1. intermetallic Ag5Cu (P4/mmm): HSE06 (remark: doubtful: it includes the strain energy of another functional's geometry) formation energy 0.0 eV per atom